DFT results

With BLYP, we obtain for RhCu2Al3 (space group P-3m1) an electronic density of states near the Fermi level (within about 0.2 eV) of 0.246 states/eV per atom.

With optPBE-vdW, we obtain for VHf₂NbC₄ (space group Cmmm, #65) (remark: doubtful: it includes the strain energy of another functional's geometry) a formation energy per atom of -0.7 eV atom⁻¹.

Calculations on Zr₃NbN₄ (space group I4/mmm, #139) with HSE06 yield a calculated band-gap energy of 0.0 eV.

Calculations on TiPb (space group Cmcm, #63) with HSE06 (remark: without LO-TO splitting) yield a highest optical phonon frequency at Γ of 268 cm^-1.

With HISS+SOC, we obtain for Ga4GeSb2Te (space group I-42m) a Hill-averaged shear modulus GH of 37.99 GPa, a polycrystalline Young's modulus (Hill) of 93.48 GPa, a C11 of 93.62 GPa, a C12 of 40.00 GPa, a C13 of 39.36 GPa and a C33 of 95.29 GPa.

With PBEsol, we obtain for Cu₄PtAl₅ (space group P4/mmm, #123) a lowest optical phonon frequency at Γ (imaginary shown as negative) of 64.81 cm^-1.

With r2SCAN, we obtain for Ga₂Al₃N₃P₂ (space group R3m, #160) (P = 2.5 GPa) (remark: without LO-TO splitting) a highest optical phonon frequency at Γ of 746 cm^-1.

With HSE06, we obtain for V₂MnRu₂Ir (space group I4/mmm, #139) (remark: not the ground state) an electronic density of states near the Fermi level (within about 0.4 eV) of 0.343 states/eV per atom, a spin polarisation of the electronic states near the Fermi level of 74.18 % and a largest local spin magnetic moment μ_spin of 4.286 μ_B.

Calculations on TaNbW2C2 (space group P3m1) with MACE-MPA-0 (machine-learned potential) yield a bulk elastic modulus of 276 GPa.

Calculations on TaIrSi (space group F-43m, #216) with WC yield a me* of 0.24 m0.

With rev-vdW-DF2, we obtain for ε-InSe (P = 4 GPa) a V/N of 27 Å³ per atom.

Calculations on MgHg4Se4Te (space group I-4m2) (+3.6% biaxial strain in the (001) plane, other dimensions held) with r2SCAN yield an E_strained − E_unstrained of 22.80 meV per atom and an average of the two in-plane principal stresses (tension taken as positive) of 3.123 GPa.